{"formula": "Fe2V4O13", "sg": "P2_1/c, no. 14", "xc": "r2SCAN+U", "mean Bader effective charge QB of Fe [e]": 2.04, "mean Bader effective charge QB of V [e]": 2.32, "mean Bader effective charge QB of O [e]": -1.03}
{"formula": "Sc4Rh2PdCu", "sg": "R-3m, no. 166", "xc": "r²SCAN", "atomic volume [Å³ per atom]": 17.0}
{"formula": "Rb3Tl4Cl8", "sg": "C2/m, no. 12", "xc": "r2SCAN+rVV10", "average Bader volume of Rb [Å³]": 27.8, "average Bader volume of Tl [Å³]": 30.9, "average Bader volume of Cl [Å³]": 34.7}
{"formula": "ThPS", "sg": "P4/nmm, no. 129", "xc": "r²SCAN", "g(EF) [per eV per atom]": 0.31}